First-principles data

Q: What does HSE06 on r2SCAN geometries give for an H atom (of a hydroxyl; nearest O at 1.004 and 1.56 Å; its O has Zn at 1.97 Å (which has 4 O), In at 2.14 Å (6 O)) at interstitial H (charge -1; as a hydroxyl; nearest metals Zn at 2.3 Å, In at 2.5 Å, Zn at 2.6 Å, In at 2.8 Å and In at 2.8 Å) in In-Ga-Zn oxide (amorphous, 2:1:3 metal atomic ratio) (remark: such values missed their lab check, which had only other elements; a learned potential made the glass; it may ionize in a larger cell; metals trap two of the electrons, and in HSE06 such forms are almost never as stable as charge +1)?
A: The ²H C_Q is 0.181 MHz and the ηQ is 0.14.

Task: estimate the PBEsol on HSE06 geometries result for C on O's site next to N on O's site in monoclinic ZrO2 (space group P21/c) (charge 0, spin 1/2, on the O site with 4 Zr at a mean 2.21 Å and the O site with 3 Zr at a mean 2.09 Å, about C1 symmetry, nucleus: C with 1 N at 1.41 Å and 4 Zr at 2.13 to 2.46 Å, part of the defect, 1.41 Å from the atom with the most spin) (remark: this charge is never the stable one).
Answer: carbon-13 contact hyperfine coupling 4.06 MHz, anisotropic ¹³C HFC A_aniso (A∥ = A_iso + 2A_aniso) 27.2 MHz and atomic spin population (Voronoi partitioning) 0.328 electrons